Computed values

Task: estimate the BEEF-vdW result for vanadium diboride in #166.
Answer: DOS within ~0.2 eV of EF 0.207 states/eV per atom

Q: What does DFT (r2SCAN) give for TiNb2Mo3 in Cmmm?
A: The DOS within ~0.2 eV of EF is 1.051 states/eV per atom.

Q: What does optB86b-vdW give for ZnNiPdCa2 in #44 (at 20 GPa)?
A: The DOS within ~0.2 eV of EF is 0.439 states/eV per atom.

Task: estimate the HISS result for Al2La2Ca in #65.
Answer: DOS within ~0.2 eV of EF 1.017 states/eV per atom

Q: What does mBEEF give for Ru2TiHf in #225?
A: The DOS within ~0.2 eV of EF is 0.198 states/eV per atom.

Q: What does DFT-PBEsol give for Mo2ZrCN2 in #107 (using the ZrNb2CN2 cell parameters)?
A: The DOS within ~0.2 eV of EF is 0.476 states/eV per atom, the direction-averaged Drude plasma frequency is 5.667 eV, the ħω_p,ab is 6.819 eV, the ωp ∥ c is 1.830 eV, the product of resistivity and electron mean free path, averaged over directions is 8.887 10⁻¹⁶ Ω m² and the basal-plane resistivity scaling figure of merit (ρ0λ) is 6.210 10⁻¹⁶ Ω m².

Task: estimate the DFT (LDA) result for RhIrHfSc in #216.
Answer: DOS within ~0.2 eV of EF 0.643 states/eV per atom and mean Fermi speed 5.023 10⁵ m/s

Q: What does r²SCAN+rVV10 give for RuNiSrGe2 in #119?
A: The DOS within ~0.2 eV of EF is 0.327 states/eV per atom.

Q: What does DFT-PBEsol give for Ta2V5 in I4/mmm (on the lattice of Ta2Nb5)?
A: The DOS within ~0.2 eV of EF is 1.964 states/eV per atom.

Q: What does WC give for CuSr in #63?
A: The DOS within ~0.2 eV of EF is 0.557 states/eV per atom and the mean Fermi speed is 5.465 10⁵ m/s.

Task: estimate the rSCAN result for rock-salt zirconium monocarbide (+2% [111] uniaxial strain).
Answer: DOS within ~0.2 eV of EF 0.136 states/eV per atom, strain energy 6.492 meV per atom and σ (uniaxial, tension positive) 8.050 GPa

Q: What does rSCAN give for zirconium monosulfide in #129?
A: The DOS within ~0.2 eV of EF is 0.660 states/eV per atom.

Task: estimate the DFT-PBEsol result for IrRuMnNb in #216 (+1% (111) biaxial strain, out-of-plane dimension fixed).
Answer: DOS within ~0.2 eV of EF 0.382 states/eV per atom, mean Fermi speed 4.072 10⁵ m/s, degree of spin polarisation around EF 28.22 %, maximum atom-resolved spin moment 3.729 Bohr magnetons, strain energy 5.138 meV per atom and average in-plane stress (tensile positive) 5.503 GPa

Q: What does DFT-PBEsol give for 211 MAX phase vanadium aluminium carbide?
A: The DOS within ~0.2 eV of EF is 0.548 states/eV per atom.

Task: estimate the hybrid DFT (HSE06) result for ZnMoNbTi in #99 (-2% [001] uniaxial strain).
Answer: DOS within ~0.2 eV of EF 0.620 states/eV per atom, mean Fermi speed 3.603 10⁵ m/s, strain energy 3.213 meV per atom and σ (uniaxial, tension positive) -3.506 GPa

Task: estimate the PBEsol+SOC result for VSb4 in #15.
Answer: DOS within ~0.2 eV of EF 0.544 states/eV per atom, maximum atom-resolved spin moment 0.689 Bohr magnetons and maximum absolute local orbital moment 0.011 Bohr magnetons

Q: What does WC give for AgRh2Y3 in #123 (+1.5% (001) biaxial strain, out-of-plane dimension fixed) (remark: doubtful)?
A: The DOS within ~0.2 eV of EF is 0.736 states/eV per atom and the strain energy is 5.560 meV per atom.

Q: What does rev-vdW-DF2 give for 3R-TaSe2 in R3m?
A: The DOS within ~0.2 eV of EF is 0.818 states/eV per atom and the mean Fermi speed is 2.618 10⁵ m/s.

Task: estimate the DFT (r2SCAN) result for Cu2AuAgSr2Si4 in #21.
Answer: DOS within ~0.2 eV of EF 0.296 states/eV per atom

Q: What does DFT (r2SCAN) give for ZrPdSi in P-62m?
A: The DOS within ~0.2 eV of EF is 0.406 states/eV per atom.

Q: What does DFT-PBEsol give for Al2NiPtIr2 in #99 (using the Co2PtNiAl2 cell parameters)?
A: The DOS within ~0.2 eV of EF is 0.646 states/eV per atom.

Task: estimate the hybrid DFT (HSE06) result for Ba2AgAu4As3 in P-4m2 (on the lattice of Ba2AgAu4Sb3).
Answer: DOS within ~0.2 eV of EF 0.262 states/eV per atom

Task: estimate the DFT-PBEsol result for TaTi2Ge2Si4 in #21.
Answer: DOS within ~0.2 eV of EF 0.303 states/eV per atom, shear modulus (VRH average) 131.7 GPa, Hill-averaged Young's modulus 309.8 GPa, ν_VRH 0.176, isotropic aggregate VP 7.022 km/s and transverse elastic wave velocity in the polycrystal 4.402 km/s

Task: estimate the DFT (r2SCAN) result for AlZr2Ti in P4/mmm.
Answer: DOS within ~0.2 eV of EF 1.047 states/eV per atom, mean Fermi speed 3.310 10⁵ m/s, direction-averaged Drude plasma frequency 4.683 eV, ħω_p,ab 4.863 eV, ωp ∥ c 4.301 eV and product of resistivity and electron mean free path, averaged over directions 9.407 10⁻¹⁶ Ω m²

Task: estimate the DFT-PBEsol result for GeSi3 in #148 (uniaxial [0001] strain of +1%, laterally clamped).
Answer: DOS within ~0.2 eV of EF 0.127 states/eV per atom, strain energy 0.947 meV per atom and σ (uniaxial, tension positive) 1.646 GPa

Task: estimate the rVV10 result for mitrofanovite Pt3Te4 in #166.
Answer: DOS within ~0.2 eV of EF 0.429 states/eV per atom

Task: estimate the OFR2 result for IrCaGe2 in #166.
Answer: DOS within ~0.2 eV of EF 0.566 states/eV per atom and mean Fermi speed 4.235 10⁵ m/s

Task: estimate the HISS result for V3C2N in #71 (+1.5% (001) biaxial strain, out-of-plane dimension fixed).
Answer: DOS within ~0.2 eV of EF 0.389 states/eV per atom, strain energy 10.47 meV per atom and average in-plane stress (tensile positive) 12.70 GPa

Q: What does DFT (LDA) give for TiScN in #187?
A: The DOS within ~0.2 eV of EF is 0.477 states/eV per atom.

Task: estimate the hybrid DFT (HSE06) result for GaCuPdHf in #216.
Answer: DOS within ~0.2 eV of EF 0.246 states/eV per atom and mean Fermi speed 6.332 10⁵ m/s

Task: estimate the DFT-PBEsol result for ZnFeMn2 in #123.
Answer: DOS within ~0.2 eV of EF 0.896 states/eV per atom, mean Fermi speed 1.598 10⁵ m/s, degree of spin polarisation around EF 37.24 %, shear modulus (VRH average) 90.48 GPa, Hill-averaged Young's modulus 230.5 GPa and elastic modulus C11 237.5 GPa

Task: estimate the hybrid DFT (HSE06) result for Ni2PdCo in #160.
Answer: DOS within ~0.2 eV of EF 0.308 states/eV per atom, degree of spin polarisation around EF -21.29 % and maximum atom-resolved spin moment 2.221 Bohr magnetons